According to PBEsol, an ordered substitutional alloy with W occupying 1/16 of the Cu sites in copper (Fm-3m) (Cu15W (neutral, Im-3m), loaded in tension along [110] with the transverse and shear stresses relaxed) (remark: not checked against measurements; earlier instabilities weren't tested) has an ideal tensile strength (first maximum of the true stress) of 4.98 GPa, an engineering strain corresponding to the ideal tensile strength of 7.0 % and a change in ideal tensile strength relative to the pure host of -12.1 %.